Calculated properties

formula  space group  theory  remark  alloy formation enthalpy from the I4/mmm parent compounds W₂IrCu and Mo₂IrCu [meV atom⁻¹]
Cu2 Ir2 Mo3 W1  C222  vdW-DF-C09  doubtful: it includes the strain energy of another functional's geometry  -3.675